r²SCAN molecular dynamics predicts that the recoil ejection of N from the surface of clean Cu(111) surface after addition of 9.1 N/nm² (T = 0 K, cell area A = 0.66 nm², E_recoil = 5.748 eV, outward and ⊥ surface, outermost N bound to 3 substrate Cu atoms, single trajectory) has a potential energy change ΔV at 6.23 fs along the trajectory of 1.21 eV, a potential energy change ΔV at 13.92 fs along the trajectory of 3.11 eV, a potential energy change ΔV at 24.81 fs along the trajectory of 4.38 eV, a potential energy change ΔV at 37.88 fs along the trajectory of 4.91 eV, a potential energy change ΔV at 60.34 fs along the trajectory of 5.14 eV and a potential energy change ΔV at 88.41 fs along the trajectory of 5.08 eV.
r²SCAN molecular dynamics gives one impact of a neutral 25 eV Ar atom on Si(100)-(2×1), with one Cl on each dimer atom, after 3.4 exchanges per nm² of Cl for F (incident along the normal, on a line that passes 1.55 Å from F 1.5 Å above the top and 1.89 Å from Si at the top, slab at 0 K, depths below the host's highest atom, negative above it) (remark: one trajectory, not a mean) a potential energy change ΔV at 482.5 fs along the trajectory of 7.93 eV and a potential energy change ΔV at 524.5 fs along the trajectory of 6.67 eV.
r²SCAN molecular dynamics gives one impact of a neutral 50 eV Ar atom on uncovered amorphous Al2O3 surface (θ = 0° from the surface normal, impact parameter b = 0.83 Å (O, depth 1.5 Å) and 1.21 Å (Al, depth 1.9 Å), T_slab = 0 K, depth = 0 at the topmost host atom, negative above) (remark: one trajectory, not a mean; a learned potential made the glass) a potential energy change ΔV at 0.8 fs along the trajectory of -0.02 eV, a potential energy change ΔV at 5 fs along the trajectory of 0.20 eV, a potential energy change ΔV at 9.2 fs along the trajectory of 2.09 eV, a potential energy change ΔV at 13.5 fs along the trajectory of 9.58 eV, a potential energy change ΔV at 17.1 fs along the trajectory of 15.31 eV and a potential energy change ΔV at 19.1 fs along the trajectory of 16.39 eV.
r²SCAN molecular dynamics gives the recoil ejection of Si from the surface of α-cristobalite SiO2(101) with 4.9 F per nm², then modified (O replaced by 2 F: 0.6 per nm²) (kick along the outward normal to the Si atom and not to its ligands, which has 2 Si-O and 2 Si-F bonds to the surface or its ligands and lies 1.00 Å below the highest atom, 1.63 nm² cell at 0 K, one trajectory after a recoil of 20.26 eV) a potential energy change ΔV at 11.41 fs along the trajectory of 8.55 eV, a potential energy change ΔV at 25.78 fs along the trajectory of 14.35 eV, a potential energy change ΔV at 42.79 fs along the trajectory of 16.11 eV, a potential energy change ΔV at 61.05 fs along the trajectory of 16.71 eV and a potential energy change ΔV at 80.34 fs along the trajectory of 14.46 eV.
r²SCAN molecular dynamics gives the recoil ejection of HfF4 from the surface of fluorinated monoclinic HfO2(-111), with 18.3 F per nm², then modified (O replaced by 2 F: 2.3 per nm²) (outward-normal kick to the whole HfF4 group incl. shared ligands, 3 Hf-F and 2 F-Hf bonds to the surface, Hf 1.52 Å below the highest atom, 1.31 nm² cell, 0 K, single trajectory at 10.42 eV recoil) (remark: may be off, as the trajectory didn't conserve energy well) a potential energy change ΔV at 20.04 fs along the trajectory of 1.51 eV, a potential energy change ΔV at 41.04 fs along the trajectory of 3.18 eV, a potential energy change ΔV at 65.04 fs along the trajectory of 4.46 eV, a potential energy change ΔV at 98.04 fs along the trajectory of 6.27 eV, a potential energy change ΔV at 142.74 fs along the trajectory of 5.83 eV and a potential energy change ΔV at 211.75 fs along the trajectory of 6.18 eV.
r²SCAN molecular dynamics gives the recoil ejection of MoH from the surface of clean Mo(110) surface after addition of 1.2 H/nm² (outward-normal kick to the whole MoH group incl. shared ligands, 10 Mo-Mo and 2 H-Mo bonds to the surface, Mo 1.11 Å below the highest atom, 0.84 nm² cell, 0 K, single trajectory at 7.852 eV recoil) a potential energy change ΔV at 13.99 fs along the trajectory of 0.93 eV, a potential energy change ΔV at 27.19 fs along the trajectory of 2.05 eV, a potential energy change ΔV at 44.79 fs along the trajectory of 3.32 eV, a potential energy change ΔV at 62.39 fs along the trajectory of 4.43 eV, a potential energy change ΔV at 82.19 fs along the trajectory of 5.41 eV and a potential energy change ΔV at 108.59 fs along the trajectory of 6.35 eV.
r²SCAN molecular dynamics predicts that one impact of a neutral 15 eV Ar atom on GaN(0001) carrying 3 Cl per 4 outermost Ga (θ = 0°, aim point 0.1 Å from the topmost Ga atom, impact parameters 1.78 Å to Cl at 1.8 Å above the top and 1.85 Å to Cl at 1.8 Å above the top, T = 0 K, depth positive below the host's topmost atom and negative above) (remark: one trajectory, not a mean) has a potential energy change ΔV at 386.5 fs along the trajectory of 4.79 eV.
r²SCAN molecular dynamics predicts that the recoil ejection of Ti from the surface of initially bare TiN(100), with N replaced by O at 1.4 per nm² (θ = 0° kick along the outward normal to Ti, 8.854 eV, anchored by 4 Ti-N and 1 Ti-O bonds, 0.20 Å below the highest atom, 0.71 nm² cell, 0 K, single trajectory) has a potential energy change ΔV at 106.56 fs along the trajectory of 7.55 eV and a potential energy change ΔV at 137.43 fs along the trajectory of 7.71 eV.
r²SCAN molecular dynamics predicts that one impact of a neutral 25 eV Ar atom on Ge(100)-(2×1), with one Cl on each dimer atom (incident along the normal, on a line that passes 0.90 Å from Cl 2.0 Å above the top and 0.65 Å from Ge at the top, slab at 0 K, depths below the host's highest atom, negative above it) (remark: one trajectory, not a mean) has a potential energy change ΔV at 221.8 fs along the trajectory of 12.61 eV and a potential energy change ΔV at 515.8 fs along the trajectory of 8.82 eV.
r²SCAN molecular dynamics predicts that the recoil ejection of Zn from the surface of uncovered amorphous InGaZnO4 surface (single trajectory, Zn bonded to 3 O atoms of the slab and 1.55 Å lower than the highest atom, given 11.84 eV of kinetic energy along the outward normal, 1.16 nm² supercell, T = 0 K) (remark: a learned potential made the glass) has a potential energy change ΔV at 8.98 fs along the trajectory of 0.61 eV, a potential energy change ΔV at 18.62 fs along the trajectory of 1.83 eV, a potential energy change ΔV at 27.28 fs along the trajectory of 3.09 eV, a potential energy change ΔV at 38.97 fs along the trajectory of 4.80 eV, a potential energy change ΔV at 52.67 fs along the trajectory of 6.52 eV and a potential energy change ΔV at 68.83 fs along the trajectory of 7.38 eV.
r²SCAN molecular dynamics gives the recoil ejection of W from the surface of initially bare W(110), then modified (added Cl: 4.7 per nm²) (kick along the outward normal to the W atom, which has 10 W-W and 2 W-Cl bonds to the surface and lies 1.83 Å below the highest atom, 0.85 nm² cell at 0 K, one trajectory after a recoil of 13.31 eV) a potential energy change ΔV at 15.08 fs along the trajectory of 1.67 eV, a potential energy change ΔV at 31.74 fs along the trajectory of 3.75 eV, a potential energy change ΔV at 47.96 fs along the trajectory of 4.65 eV, a potential energy change ΔV at 70.16 fs along the trajectory of 7.09 eV, a potential energy change ΔV at 95.94 fs along the trajectory of 9.21 eV and a potential energy change ΔV at 122.73 fs along the trajectory of 9.93 eV.
r²SCAN molecular dynamics predicts that the recoil ejection of GeH2 from the surface of Si0.5Ge0.5(100)-(2×1), with one H on each dimer atom, then modified (added HCl: 2.4 per nm²) (kick along the outward normal to the group GeH2 as a whole, which has 2 Ge-Si bonds to the surface and whose Ge lies 3.18 Å below the highest atom, 1.22 nm² cell at 0 K, one trajectory after a recoil of 6.415 eV) has a potential energy change ΔV at 13.99 fs along the trajectory of 0.87 eV, a potential energy change ΔV at 27.19 fs along the trajectory of 2.11 eV, a potential energy change ΔV at 44.79 fs along the trajectory of 3.56 eV, a potential energy change ΔV at 71.19 fs along the trajectory of 5.01 eV, a potential energy change ΔV at 118.8 fs along the trajectory of 5.47 eV and a potential energy change ΔV at 176.91 fs along the trajectory of 4.92 eV.